{"compound": "NiMoH6", "space_group": "R-3m", "method": "WC", "remark": "doubtful: it includes the strain energy of another functional's geometry", "formation energy [eV/atom]": 0.3}
{"compound": "Sn3MoSe2Te6", "space_group": "No. 156", "method": "DFT-PBEsol", "remark": "doubtful: it includes the strain energy of another functional's geometry", "formation energy [eV/atom]": 0.0}
{"compound": "Mn2RuGa3", "space_group": "No. 123", "method": "DFT-PBEsol", "remark": "doubtful: it relaxed to a cell whose proportions differ from the given one's by over 8%", "formation energy [eV/atom]": -0.2}
{"compound": "Na2LaYTe4", "space_group": "P2/m", "method": "DFT-r2SCAN", "formation energy [eV/atom]": -1.6}
{"compound": "RuPt3", "space_group": "No. 221", "method": "OFR2", "formation energy [eV/atom]": 0.1}
{"compound": "Al3PBi2", "space_group": "No. 123", "method": "DFT-PBEsol", "formation energy [eV/atom]": 0.1}
{"compound": "NaLi2Rh3O6", "space_group": "No. 148", "method": "DFT-r2SCAN", "formation energy [eV/atom]": -1.3}
{"compound": "ordered AuCd0.5Zn0.5", "space_group": "No. 123", "method": "RPA@r2SCAN", "formation energy [eV/atom]": -0.2}
{"compound": "SrPtO3", "space_group": "No. 74", "method": "DFT (LDA)", "remark": "doubtful: it includes the strain energy of another functional's geometry", "formation energy [eV/atom]": -1.9}
{"compound": "CoAu6", "space_group": "No. 166", "method": "PET-OMat-S (machine-learned potential)", "formation energy [eV/atom]": 0.1}
{"compound": "V2FeCo", "space_group": "No. 123", "method": "SCAN", "remark": "doubtful: it includes the strain energy of another functional's geometry", "formation energy [eV/atom]": -0.1}
{"compound": "NiAl2Cu5", "space_group": "No. 47", "method": "DFT-PBEsol", "formation energy [eV/atom]": -0.2}
{"compound": "Ba2SrMnO6", "space_group": "Fm-3m", "method": "rMS-RPBEl", "remark": "doubtful: it includes the strain energy of another functional's geometry", "formation energy [eV/atom]": -2.0}
{"compound": "BaBiSe2F", "space_group": "No. 129", "method": "DFT-PBEsol", "formation energy [eV/atom]": -1.8}
{"compound": "GaBi4Se7", "space_group": "No. 164", "method": "DFT-HSE06", "remark": "doubtful: it includes the strain energy of another functional's geometry", "formation energy [eV/atom]": -0.3}
{"compound": "RuIr6Ag3", "space_group": "P3m1", "method": "MACE-MPA-0 (machine-learned potential)", "formation energy [eV/atom]": 0.2}
{"compound": "MgCr3VS8", "space_group": "No. 160", "method": "DFT-PBEsol", "formation energy [eV/atom]": -0.8}
{"compound": "BaZn2Si", "space_group": "No. 63", "method": "PET-OMat-S (machine-learned potential)", "formation energy [eV/atom]": -0.2}
{"compound": "Ga3B3As4Sb2", "space_group": "No. 156", "method": "DFT-r2SCAN", "formation energy [eV/atom]": 0.0}
{"compound": "TiPtAl", "space_group": "No. 194", "method": "LAK", "formation energy [eV/atom]": -1.0}
{"compound": "NpPd2Ge2", "space_group": "I4/mmm", "method": "BEEF-vdW", "formation energy [eV/atom]": -0.5}
{"compound": "Sr3NiAs2O9", "space_group": "No. 164", "method": "optB88-vdW", "remark": "doubtful: it includes the strain energy of another functional's geometry", "formation energy [eV/atom]": -2.1}
{"compound": "AgNbS3", "space_group": "No. 11", "method": "DFT (LDA)", "remark": "doubtful: it includes the strain energy of another functional's geometry", "formation energy [eV/atom]": -0.8}
{"compound": "BaAl2TiO6", "space_group": "No. 121", "method": "DFT-r2SCAN", "formation energy [eV/atom]": -3.0}
{"compound": "CoPtNi2Si5", "space_group": "No. 156", "method": "DFT-r2SCAN", "formation energy [eV/atom]": -0.4}
{"compound": "K2CdSnBr6", "space_group": "R3", "method": "optB88-vdW", "remark": "doubtful: it includes the strain energy of another functional's geometry", "formation energy [eV/atom]": -1.5}
{"compound": "ZnCdHg4S2Se4", "space_group": "No. 8", "method": "PET-MAD-S 1.6 (machine-learned potential)", "formation energy [eV/atom]": -0.4}
{"compound": "RuCoNiAl3", "space_group": "P-3m1", "system": "P-3m1 order with 100% unlike pairs", "method": "SevenNet-l3i5 (machine-learned potential)", "formation energy [eV/atom]": -0.7}
{"compound": "MgCdZn4O6", "space_group": "No. 143", "method": "DFT-PBEsol", "formation energy [eV/atom]": -1.6}
{"compound": "InGa5P2Sb4", "space_group": "No. 156", "method": "DFT (LDA)", "remark": "doubtful: it includes the strain energy of another functional's geometry", "formation energy [eV/atom]": -0.1}
{"compound": "LiAc2OsSe6", "space_group": "No. 225", "method": "TPSS", "remark": "doubtful: it includes the strain energy of another functional's geometry", "formation energy [eV/atom]": -1.1}
{"compound": "Nb2MoReTe8", "space_group": "No. 156", "method": "DFT (LDA)", "remark": "doubtful: it includes the strain energy of another functional's geometry", "formation energy [eV/atom]": -0.2}